NiPt (space group Pmmn, no. 59), -1% uniaxial strain parallel to [001] by DFT (PBEsol) (remark: doubtful) -> ⟨vF⟩ 2.552 10⁵ m/s
Au2AgSn (space group R3m) by HSE12+SOC (remark: doubtful) -> ⟨vF⟩ 11.92 10⁵ m/s
indium(III) antimonide (space group P63/mmc, no. 194), P = 1 GPa by hybrid DFT (HSE06) (remark: doubtful) -> ⟨vF⟩ 10.36 10⁵ m/s
LiPt2Zr (space group P4/mmm, no. 123), at the lattice parameters of LiNbPt2 by DFT (PBEsol) (remark: doubtful) -> ⟨vF⟩ 5.846 10⁵ m/s, c33 240.4 GPa
LiTaPt2 (space group P4/mmm) by DFT (PBEsol) (remark: doubtful) -> ⟨vF⟩ 5.874 10⁵ m/s, c33 174.6 GPa
palladium(II) sulfide (space group P63/mmc, no. 194) by rVV10 (remark: doubtful) -> ⟨vF⟩ 3.437 10⁵ m/s
Ba2GaZn (space group Imm2, no. 44) by hybrid DFT (HSE06) -> ⟨vF⟩ 4.419 10⁵ m/s
hafnium mononitride (space group P63/mmc, no. 194), -2.25% uniaxial strain parallel to [0001] by hybrid DFT (HSE06) (remark: doubtful) -> ⟨vF⟩ 8.405 10⁵ m/s
NbPt3 (space group I4/mmm, no. 139), +1.2% equibiaxial strain in (001) by vdW-DF3-opt1 -> ⟨vF⟩ 4.446 10⁵ m/s
SnTa (space group P63/mmc, no. 194) by DFT (r2SCAN) (remark: doubtful) -> ⟨vF⟩ 3.045 10⁵ m/s
CuInSb (space group I4mm, no. 107) by r²SCAN+SOC (remark: doubtful) -> ⟨vF⟩ 9.252 10⁵ m/s
AuCu3-type uranium trialuminide by TM (remark: not the ground state; doubtful) -> ⟨vF⟩ 2.514 10⁵ m/s
Ir3Ru (space group Pm-3m, no. 221), at the lattice parameters of FeIr3 by hybrid DFT (HSE06) (remark: doubtful) -> ⟨vF⟩ 8.982 10⁵ m/s
HfZrN2 (space group P-6m2) by DFT (PBEsol) (remark: doubtful) -> ⟨vF⟩ 4.798 10⁵ m/s
L12 Rh3V, -1.6% equibiaxial strain in (001) by DFT (r2SCAN) -> ⟨vF⟩ 5.133 10⁵ m/s, E_strain 10.62 meV/atom, avg. in-plane stress (+ = tension) -8.143 GPa
PtCu3 (space group Pm-3m), +2% biaxial strain in the (110) plane by vdW-DF (remark: doubtful) -> ⟨vF⟩ 6.074 10⁵ m/s